## SnAgMn2Se4 (I-42m)
v2-sregTM results
net spin moment: 0.0 μB/atom

## Ni2Fe2CoMn (P2/m)
PBEsol+SOC results
net spin moment: 1.2 μB/atom

## FePd4Ni4 (I4/mmm)
BEEF-vdW results
net spin moment: 0.8 μB/atom

## NiCo3Mn4 (I4/mmm)
rVV10 results
net spin moment: 2.1 μB/atom

## Co3Pt3Cu (Cm), +6.75% shear strain between [001] and [010]
r²SCAN results
net spin moment: 1.0 μB/atom

## PuPt2 (Fd-3m)
WC results
net spin moment: 1.7 μB/atom

## Co5Ni3 (Cmmm)
GGA-PBEsol results
net spin moment: 1.2 μB/atom

## CrAs2 (chromium diarsenide) (Pa-3)
PBEsol+SOC results
net spin moment: 0.9 μB/atom

## GaPdRhNi (F-43m)
OFR2 results
net spin moment: 0.2 μB/atom

## MnPtCu2 (P4/mmm), at 10 GPa
HSE results
net spin moment: 1.2 μB/atom

## IrY6O12 (R-3), uniaxial strain ε = +3% along [0001]
optPBE-vdW results
net spin moment: 0.2 μB/atom

## IrFe3 (P4/mmm), under biaxial strain of +3.6% in the (001) plane
GGA-PBEsol results
net spin moment: 2.2 μB/atom